First-principles data

Q: What does Boltzmann equation in r2SCAN give for Rb5AlO4 [P21/c] (temperature: 300)?
A: The direction-averaged lattice contribution to the thermal conductivity at 300 K from Boltzmann transport theory at the r2SCAN level is 0.59 W m⁻¹ K⁻¹, the smallest principal value of the lattice thermal conductivity tensor at 300 K from the Boltzmann transport equation with r²SCAN is 0.56 W m⁻¹ K⁻¹, the ratio of maximum to minimum directional lattice thermal conductivity at 300 K from the Boltzmann transport equation with the r2SCAN functional is 1.09, the average frequency-normalised phonon broadening at 300 K at the r2SCAN level is 5.4 % and the wave-like tunneling fraction of the lattice thermal conductivity at 300 K calculated with r2SCAN is 46 %.

Task: estimate the r²SCAN result for Ca3LaSi4 [Pmm2].
Answer: volume per atom 24 Å³ per atom

Q: What does r²SCAN give for CdAsP [P4122]?
A: The incompressibility is 48 GPa.

Q: What does r²SCAN give for Ba3Sc2IrO9 [Immm]?
A: The calculated bandgap energy is 0.7 eV.

Task: estimate the Boltzmann equation in PET-MAD, on a structure that the potential relaxed and DFT didn't result for Bi2GeO5 [Cmc21] (temperature: 300).
Answer: Tr(κL)/3 at 300 K (BTE, ML interatomic potential) 1.41 W m⁻¹ K⁻¹, lattice contribution to the thermal conductivity at 300 K, maximum over all directions (Boltzmann transport, machine-learnt potential) 1.79 W m⁻¹ K⁻¹, MLIP-BTE phonon thermal conductivity at 300 K, minimised over all directions 1.06 W m⁻¹ K⁻¹, ratio of κL along the most conductive direction to that along the least conductive at 300 K (Boltzmann transport, ML interatomic potential) 1.68, mean phonon thermal conductivity κph at 300 K for isotopically pure material (Boltzmann transport, machine-learned force field) 1.41 W m⁻¹ K⁻¹ and average phonon linewidth-to-frequency ratio at 300 K from the Boltzmann transport equation with a machine-learned interatomic potential 4.80 %

Task: estimate the r²SCAN result for Co6C9Te8 [P-3m1] (remark: the magnetic order is undecided).
Answer: net spin moment 0.0 Bohr magnetons per atom

Task: estimate the r²SCAN result for Sr3Mn2O7 [I4/mmm].
Answer: crystallographic density Dx 5.59 g/cm^3, energy relative to competing phases 13 meV atom⁻¹ and cohesive energy of the solid 5.35 eV atom⁻¹

Q: What does r²SCAN give for Nd3In2Al3O12 [Ia-3d]?
A: The crystallographic density Dx is 6.09 g/cm^3 and the energy relative to competing phases is 23 meV atom⁻¹.

Q: What does AMSET without the carriers' screening of phonons (r2SCAN's bands fitted to HSE06's, with spin-orbit coupling) give for Ba2AuBi [Fm-3m] (temperature: 300, bands: hse06, carriers: holes, doping: 19)?
A: The p-type Seebeck coefficient S (10¹⁹ cm⁻³, 300 K, AMSET) is 267 μV/K, the maximum p-type power factor at 300 K from AMSET is 32.5 μW/(cm K²), the (S²σ)_max for hole doping along the highest-PF axis (AMSET, T = 300 K) is 32.5 μW/(cm K²), the AMSET peak σS² along the most favorable axis divided by σS² along the least favorable axis at equal p-type doping and 300 K is 1.0 and the peak p-type ZT at 300 K with an assumed lattice thermal conductivity is 0.65.

Task: estimate the r²SCAN result for the (112) surface of MgSi3P2 [I-4m2].
Answer: ionization energy 4.9 eV

Task: estimate the r2SCAN+rVV10 result for CaGd2ThAs4 [P2/m].
Answer: volume per atom 26 Å³ per atom

Task: estimate the Boltzmann equation in PET-OMat, on a structure that the potential relaxed and DFT didn't result for InGaVO4F [C2/m] (temperature: 300).
Answer: κC/(κP + κC) at 300 K (phonon BTE, ML potential) 3.46 %, fraction of the scattering of heat-carrying phonons arising from four-phonon (4ph) processes at 300 K in a Boltzmann transport calculation with a machine learning interatomic potential (MLIP) 6.1 %, MFP below which phonons contribute 50% of κ_lat at 300 K (ML potential, BTE) 30.7 nm, lattice contribution to the a-axis thermal conductivity at 300 K (MLFF + BTE) 4.68 W m⁻¹ K⁻¹, κL along b at 300 K (BTE, MLIP) 15.72 W m⁻¹ K⁻¹ and MLIP-based BTE lattice thermal conductivity along c at 300 K 3.26 W m⁻¹ K⁻¹

Task: estimate the r²SCAN result for the (001) surface of ZnGeN2 [I-42d].
Answer: surface energy σ 2.1 J m-2

Q: What does G0W0@r2SCAN give for Au3Sn2Sb [P63/mmc] (start: r²SCAN)?
A: The τe at 2 eV (G₀W₀) is 10.5 fs, the inelastic mean free path (IMFP) of 2 eV electrons from G₀W₀ is 11.5 nm, the G0W0 hole lifetime at 2 eV is 10.5 fs, the inelastic mean free path (IMFP) of 2 eV holes from G₀W₀ is 8.7 nm and the inelastic mean free path (IMFP) of 5 eV electrons from G₀W₀ is 1.5 nm.

Task: estimate the DD-r2SCANH with spin-orbit coupling result for NiAs-type MgSe.
Answer: calculated bandgap energy 3.9 eV
As measured, MgSe (zincblende, F-43m) has a band gap of 4.0 eV.

Q: What does r²SCAN give for MgO2 [I4/mcm]?
A: The crystallographic density Dx is 3.62 g/cm^3, the energy relative to competing phases is 343 meV atom⁻¹ and the cohesive energy of the solid is 4.11 eV atom⁻¹.
Experiment gives MgO2 (Pa-3) a density of 3.3 g/cm³ and a cohesive energy of 303.6 kcal/mol (single crystal, atomization enthalpy at 298.15 K).

Task: estimate the r2SCAN+rVV10 result for MgBe4S5 [I-4] (temperature: 300).
Answer: maximum directional lattice thermal conductivity at 300 K from the Boltzmann transport equation with r2SCAN 34.88 W m⁻¹ K⁻¹, mean κ_lat at 300 K with no phonon–isotope scattering (r2SCAN phonon BTE) 35.69 W m⁻¹ K⁻¹, proportion of heat-carrying phonon scattering due to four-phonon interactions in an r2SCAN BTE calculation at 300 K 4.2 %, phonon mean free path at 50% cumulative lattice thermal conductivity at 300 K (BTE, r2SCAN) 170.9 nm, r2SCAN-BTE κl ∥ a at 300 K 34.88 W m⁻¹ K⁻¹ and lattice thermal cond. κ_latt ∥ b (T = 300 K, r2SCAN, Boltzmann eq.) 34.88 W m⁻¹ K⁻¹

Task: estimate the HSE result for IrSiS [P21/c] (temperature: 300).
Answer: maximum directional lattice thermal conductivity κ_lat at T = 300 K (BTE with HSE06 force constants) 41.64 W m⁻¹ K⁻¹, direction-averaged LTC in the isotopically pure limit at 300 K (phonon BTE at the HSE06 level) 38.69 W m⁻¹ K⁻¹, relative contribution of four-phonon processes to the scattering of heat-carrying modes at 300 K, from the Boltzmann transport equation with HSE06 2.0 %, phonon mean-free-path at a normalised accumulated thermal conductivity of 0.5 at 300 K (Peierls–Boltzmann equation, HSE06) 237.5 nm, a-axis lattice thermal conductivity at 300 K (BTE, HSE06) 33.91 W m⁻¹ K⁻¹ and lattice thermal conductivity along the b axis at 300 K from the Boltzmann transport equation with HSE06 41.64 W m⁻¹ K⁻¹

Task: estimate the r²SCAN result for the (10-11) face of Si11As4 [P-3m1].
Answer: surface energy σ 1.2 J m-2

Q: What does HSE06 with independent particles, at long wavelengths give for LuBi3O6 [R-3] (wavelength: 193)?
A: The static refractive index (HSE06, independent-particle approximation) is 2.20 and the HSE06 independent-particle birefringence in the long-wavelength limit is 0.065.

Q: What does r²SCAN give for Sr4BiO7 [P21] (remark: the magnetic order is undecided)?
A: The net spin moment is 0.1 Bohr magnetons per atom.

Task: estimate the r²SCAN result for TbScSe2 [R-3m].
Answer: shear modulus μ 40 GPa and Young's modulus 104 GPa

Q: What does r²SCAN give for CoPt2 [Immm]?
A: The crystallographic density Dx is 17.64 g/cm^3, the energy relative to competing phases is 53 meV atom⁻¹, the cohesive energy of the solid is 5.46 eV atom⁻¹ and the total density of states (TDOS) at EF is 0.66 per eV per atom.

Q: What does r²SCAN give for the (101) face of Ti3SnO8 [P2/m]?
A: The surface energy σ is 0.6 J m-2.